According to PBEsol, the V_Hf⁰ defect in HfCoSi [P4/nmm] (cell size N_atoms = 24) has a density of states within about 0.4 eV of the Fermi level of 0.672 states/eV per atom. According to PBEsol, a neutral Al-on-Pt antisite in Pt2CuAl [P4/mmm] (32-atom cell) has a density of states within about 0.4 eV of the Fermi level of 0.254 states/eV per atom. According to r2SCAN+SOC, V₃Mo₂Pd [P4/mmm] has a density of states within about 0.4 eV of the Fermi level of 0.966 states/eV per atom. At the PBEsol level, the Mn_Cr defect in NiCr₂Te₄ [I4₁/amd] (sublattice concentration 1/8) shows a density of states within about 0.4 eV of the Fermi level of 0.554 states/eV per atom, a spin polarisation near the Fermi level of 17.32 %, a net spin moment of the cell of 20.68 μB and a largest spin moment on one atom of 3.147 μB. According to PBEsol, Sb substituting for Sn (site 1 of 3) in La2Pd3ZnSn4 [C222] (1 in 12) has a density of states within about 0.4 eV of the Fermi level of 0.452 states/eV per atom. At the OFR2 level, Ag₃Te [Pm-3m] (remark: doubtful) shows a density of states within about 0.4 eV of the Fermi level of 0.228 states/eV per atom. According to HSE06, the V_Mg⁰ defect (next to 1 Au, 5 La, 4 Mg and 2 Ni) in Mg₄La₂NiAu [Amm2] (cell size N_atoms = 32) has a density of states within about 0.4 eV of the Fermi level of 0.526 states/eV per atom. According to r2SCAN+rVV10, CaRhN [P4/mmm] has a density of states within about 0.4 eV of the Fermi level of 0.382 states/eV per atom.